Formula; Symmetry; Theory; Remark; E_f [eV/atom]
La2RhCuB2N2; P-4m2; TM; -; -0.99
Au2SnBi; P3m1; optB88-vdW; doubtful: it includes the strain energy of another functional's geometry; 0.02
Pb2FeTaO6; P4/mmm; DFT (r2SCAN); not the ground state; -2.04
TaPtS4; P2/m; DFT (r2SCAN); doubtful: it includes the strain energy of another functional's geometry; -0.72